Calculated properties

Task: estimate the r2SCAN+rVV10 result for a surface Al atom (bonded to 3 O and Cl, and to O of the adsorbate; 1.9 Å below the adsorbate-free surface's top heavy atom; one of 2 alike) beside the adsorbed product of the step O-H* + Ti(OiPr)4 → O-Ti(OiPr)3* + iPrOH on chlorinated α-Al2O3(0001), with 5.1 terminal Cl and 5.1 bridging OH per nm² (coverage 0.73 per nm²) (remark: the product may have lower forms).
Answer: Al-O bond length (min) 1.77 Å, Al-O bond length (max) 1.94 Å, bonded Al–Cl distance 2.26 Å and surface–adsorbate Al–O bond length 1.92 Å